Simulation summary

Q: What does DFT-r2SCAN give for an O atom (bonded to 3 In; 3.21 Å from the defect) at an O vacancy holding one H (charge -1; as H on metal; the missing O was bonded to 3 In and 1 Zn; nearest metals Zn at 1.6 Å, In at 2.0 Å, In at 2.3 Å, In at 2.5 Å and Ga at 3.6 Å) in amorphous InGaZnO4 (remark: such values missed their lab check; a learned potential made the glass; metals trap two of the electrons, and in HSE06 such forms are almost never as stable as charge +1)?
A: The oxygen-17 quadrupolar coupling C_Q is 4.91 MHz and the η_Q is 0.31.